DFT results

| formula | space group | system | theory | remark | result |
|---|---|---|---|---|---|
| adsorbate-free Ir (111) facet | - | C atom (bonded to 2 H, O and C; one of 4 alike) of intact adsorbed Si(OEt)4, 0.98 nm⁻² coverage | r²SCAN ΔSCF on r²SCAN+rVV10 geometries | not checked against measurements | core-level C 1s binding-energy shift (relative to C bonded to 2 H, O and C in gaseous Si(OEt)4, after adding the adsorbate-free surface's work function) -0.32 eV; initial-state part of the C 1s shift (relative to C bonded to 2 H, O and C in gaseous Si(OEt)4, after adding the adsorbate-free surface's work function) 1.83 eV; final-state (screening) part of the C 1s shift (relative to C bonded to 2 H, O and C in gaseous Si(OEt)4, after adding the adsorbate-free surface's work function) -2.15 eV |
| α-cristobalite SiO2 (101) with silanol number αOH = 4.9 nm⁻² (single silanols) | - | C atom (bonded to 3 C and Y; one of 3 alike) of intact adsorbed Y(MeCp)3, 0.61 nm⁻² coverage | HSE06 ΔSCF on r²SCAN+rVV10 geometries | not checked against measurements | core-level C 1s binding-energy shift (relative to C bonded to 3 C and Y in gaseous Y(MeCp)3) -0.50 eV |
| clean TiN(100) | - | C atom (bonded to 3 H and C; one of 2 alike) of intact adsorbed AlMe2(OiPr), 0.86 nm⁻² coverage | RPBE ΔSCF on r²SCAN+rVV10 geometries | not checked against measurements; the hole is probably overscreened in this small cell | core-level C 1s binding-energy shift (relative to C bonded to 3 H and C in gaseous AlMe2(OiPr), after adding the adsorbate-free surface's work function) -1.69 eV |
| bare Mo(110) | - | C atom (bonded to O and 2 C, and to Mo of the surface) of intact adsorbed acetylacetone (enol), coverage 0.89 per nm² | r²SCAN ΔSCF on r²SCAN+rVV10 geometries | not checked against measurements | core-level C 1s binding-energy shift (relative to C bonded to O and 2 C in gaseous Hacac, 1.25, 1.43 and 1.50 Å from its heavy neighbours, after adding the adsorbate-free surface's work function) -2.30 eV; initial-state part of the C 1s shift (relative to C bonded to O and 2 C in gaseous Hacac, 1.25, 1.43 and 1.50 Å from its heavy neighbours, after adding the adsorbate-free surface's work function) 1.05 eV; final-state (screening) part of the C 1s shift (relative to C bonded to O and 2 C in gaseous Hacac, 1.25, 1.43 and 1.50 Å from its heavy neighbours, after adding the adsorbate-free surface's work function) -3.35 eV |
| C | Fd-3m | As on C's site, charge +1, atom: C with 4 C at 1.52 to 1.56 Å, 2.6 Å from the defect | HSE06 ΔSCF on r²SCAN geometries | such values missed their lab check | core-level C 1s binding-energy shift (relative to the perfect crystal) 1.02 eV |
| hydroxylated monoclinic HfO2(-111), with 2.3 terminal OH and 2.3 bridging OH per nm² | - | C atom (bonded to H, C and N; 2.6 Å above the adsorbate-free surface's top heavy atom) of intact adsorbed imidazole, coverage 0.76 per nm² | r²SCAN ΔSCF on r²SCAN+rVV10 geometries | not checked against measurements | core-level C 1s binding-energy shift (relative to C bonded to H, C and N in gaseous imidazole, 1.37 and 1.37 Å from its heavy neighbours) 0.39 eV; initial-state part of the C 1s shift (relative to C bonded to H, C and N in gaseous imidazole, 1.37 and 1.37 Å from its heavy neighbours) 1.53 eV; final-state (screening) part of the C 1s shift (relative to C bonded to H, C and N in gaseous imidazole, 1.37 and 1.37 Å from its heavy neighbours) -1.14 eV |
| adsorbate-free Al (111) facet | - | C atom (in C5MoO5; bonded to O and Mo; one of 5 alike) of the adsorbed product of the step Mo(CO)6 → Mo(CO)5* + CO*, 0.91 nm⁻² coverage | PBEsol ΔSCF on r²SCAN+rVV10 geometries | not checked against measurements; the product may have lower forms | core-level C 1s binding-energy shift (relative to C bonded to O and Mo in gaseous hexacarbonylmolybdenum, after adding the adsorbate-free surface's work function) -3.01 eV |
| hydroxylated α-Al2O3(0001), with 15.3 bridging OH per nm² | - | C atom (bonded to 3 H and Al; one of 3 alike) of intact adsorbed AlMe3, coverage 0.73 per nm² | PBEsol ΔSCF on r²SCAN+rVV10 geometries | not checked against measurements | core-level C 1s binding-energy shift (relative to C bonded to 3 H and Al in gaseous AlMe3) -1.81 eV |
| bare NiAl(110) | - | C atom (in C2H6In; bonded to 3 H and In; one of 2 alike) of reacted InMe3 (split into C2H6In (on Al and Ni) and CH3 (on Al and Ni)), coverage 1.08 per nm² | r²SCAN ΔSCF on r²SCAN+rVV10 geometries | not checked against measurements; other products may be lower | core-level C 1s binding-energy shift (relative to C bonded to 3 H and In in gaseous InMe3, after adding the adsorbate-free surface's work function) -1.40 eV; initial-state part of the C 1s shift (relative to C bonded to 3 H and In in gaseous InMe3, after adding the adsorbate-free surface's work function) 0.75 eV; final-state (screening) part of the C 1s shift (relative to C bonded to 3 H and In in gaseous InMe3, after adding the adsorbate-free surface's work function) -2.15 eV |
| 4H-SiC | - | H–Si complex (H_i–Si_C), 4H polytype, charge -1, on the C site with 4 Si at 1.89 Å, atom: C with 4 Si at 1.86 to 1.89 Å, 2.3 Å from the defect | PBEsol ΔSCF on r²SCAN geometries | such values missed their lab check | core-level C 1s binding-energy shift (relative to the same site in the perfect crystal) -0.84 eV; core-level C 1s binding-energy shift (relative to the mean over C's sites in the perfect crystal) -0.82 eV |
| adsorbate-free Pd (111) facet | - | C atom (in C3H9Si; bonded to 3 H and Si; one of 3 alike) of the adsorbed product of the step SiMe3(NMe2) → SiMe3* + NMe2*, 0.95 nm⁻² coverage | PBEsol ΔSCF on r²SCAN+rVV10 geometries | not checked against measurements; the product may have lower forms | core-level C 1s binding-energy shift (relative to C bonded to 3 H and Si in gaseous SiMe3(NMe2), after adding the adsorbate-free surface's work function) -1.01 eV |
| Ru(0001) surface with a 1/4 ML p(2×2) oxygen adlayer in hcp hollow sites | - | C atom (in C7H9Ru; bonded to H, 2 C and Ru; one of 4 alike) of the adsorbed product of the step Ru(EtCp)2 → Ru(EtCp)* + EtCp*, 0.99 nm⁻² coverage | PBEsol ΔSCF on r²SCAN+rVV10 geometries | not checked against measurements; the product may have lower forms | core-level C 1s binding-energy shift (relative to C bonded to H, 2 C and Ru in gaseous Ru(EtCp)2, 1.43, 1.43 and 2.18 Å from its heavy neighbours, after adding the adsorbate-free surface's work function) 0.26 eV |
| clean m-ZrO2(-111) | - | C atom (bonded to H, 2 C and Hf; one of 5 alike) of intact adsorbed HfCp(NMe2)3, 0.75 nm⁻² coverage | PBEsol ΔSCF on r²SCAN+rVV10 geometries | not checked against measurements | core-level C 1s binding-energy shift (relative to C bonded to H, 2 C and Hf in gaseous HfCp(NMe2)3) -0.42 eV |
| bare RuAl(110) | - | C atom (in CH3; bonded to 3 H, and to 2 Ru of the surface) of reacted GaMe3 (split into CH3Ga (on Ru), CH3 (on Ru) and CH3 (on Al and Ru)), coverage 1.00 per nm² | PBEsol ΔSCF on r²SCAN+rVV10 geometries | not checked against measurements; other products may be lower | core-level C 1s binding-energy shift (relative to C bonded to 3 H and Ga in gaseous GaMe3, after adding the adsorbate-free surface's work function) -0.86 eV |
| clean (010)-oriented NiSi surface (Pnma convention, b shorter than a and c) | - | C atom (bonded to H and 2 C, and to Si of the surface; one of 3 alike) of intact adsorbed benzene, 0.89 nm⁻² coverage | PBEsol ΔSCF on r²SCAN+rVV10 geometries | not checked against measurements; the thin slab distorts; the surface is metastable, as it has a lower form | core-level C 1s binding-energy shift (relative to C bonded to H and 2 C in gaseous C6H6, after adding the adsorbate-free surface's work function) -1.05 eV |
| bare TiSi2 (001) substrate (C54 phase) | - | C atom (bonded to 2 H, C and Al, and to Ti of the surface) of intact adsorbed AlEt3, 0.64 nm⁻² coverage | r²SCAN ΔSCF on r²SCAN+rVV10 geometries | not checked against measurements; the thin slab distorts; the surface is metastable, as it has a lower form | core-level C 1s binding-energy shift (relative to C bonded to 2 H, C and Al in gaseous AlEt3, after adding the adsorbate-free surface's work function) -1.53 eV; initial-state part of the C 1s shift (relative to C bonded to 2 H, C and Al in gaseous AlEt3, after adding the adsorbate-free surface's work function) 0.98 eV; final-state (screening) part of the C 1s shift (relative to C bonded to 2 H, C and Al in gaseous AlEt3, after adding the adsorbate-free surface's work function) -2.51 eV |
| β-Si3N4 | P63/m | C on Si's site next to O on N's site, charge -1, on the N site with 3 Si at 1.73 to 1.74 Å, atom: C with 3 N at 1.51 to 1.54 Å and 1 Si at 1.95 Å, part of the defect | HSE06 ΔSCF on r²SCAN geometries | such values missed their lab check | core-level C 1s binding-energy shift (relative to C on Si's site at charge 0) -4.13 eV |
| clean amorphous InGaZnO4 surface | - | C atom (bonded to 3 H and N; C-N 1.44 Å; one of 7 alike) of intact adsorbed Sn(NMe2)4, 0.86 nm⁻² coverage | PBEsol ΔSCF on r²SCAN+rVV10 geometries | not checked against measurements; one small patch, and a learned potential made the glass | core-level C 1s binding-energy shift (relative to C bonded to 3 H and N in gaseous Sn(NMe2)4) 0.47 eV |
| SiO2 on the polar faces of 4H-SiC | - | C atom (bonded to 1 F at 1.33 Å and 3 Si at 1.99 to 2.03 Å; bonded to the added F; 0.4 Å into the amorphous SiO2 from the interface at the Si face (0001) of 4H-SiC) at a C dangling bond (backed by three Si, a C adatom over a second-layer C) with added F (charge 0; 1.1 Å into the amorphous SiO2 from the interface at the Si face (0001) of 4H-SiC) in a stack | HSE06 ΔSCF | atoms' shifts narrowly missed their lab check; one small model of the interface | core-level C 1s binding-energy shift (relative to the same atom without the defect) 2.04 eV |
| bare Si(100), with buckled dimers (p(2×2)) | - | C atom (bonded to H and 2 C; one of 2 alike) of intact adsorbed benzotriazole, coverage 0.85 per nm² | HSE06 ΔSCF on r²SCAN+rVV10 geometries | not checked against measurements; less sure, as electrons probably drifted into a level that the hole pulls down | core-level C 1s binding-energy shift (relative to C bonded to H and 2 C in gaseous benzotriazole, 1.38 and 1.39 Å from its heavy neighbours) -0.57 eV |
| clean Si-Co-Si trilayer-terminated CoSi2(111) | - | C atom (bonded to O and 2 C, and to Si of the surface) of intact adsorbed acetone, 0.91 nm⁻² coverage | r²SCAN ΔSCF on r²SCAN+rVV10 geometries | not checked against measurements; a bond of the surface opens | core-level C 1s binding-energy shift (relative to C bonded to O and 2 C in gaseous acetone, after adding the adsorbate-free surface's work function) -3.35 eV; initial-state part of the C 1s shift (relative to C bonded to O and 2 C in gaseous acetone, after adding the adsorbate-free surface's work function) 0.01 eV; final-state (screening) part of the C 1s shift (relative to C bonded to O and 2 C in gaseous acetone, after adding the adsorbate-free surface's work function) -3.36 eV |
| Ge(100)-(2×1) with every dimer capped by one OH and one H, the OH groups aligned on one side of the row | - | C atom (in C9H24HfN3; bonded to 3 H and C; one of 3 alike) of the adsorbed product of the step O-H* + Hf(NEtMe)4 → O-Hf(NEtMe)3* + HNEtMe, 0.78 nm⁻² coverage | PBEsol ΔSCF on r²SCAN+rVV10 geometries | not checked against measurements; the product may have lower forms | core-level C 1s binding-energy shift (relative to C bonded to 3 H and C in gaseous Hf(NEtMe)4) -0.48 eV |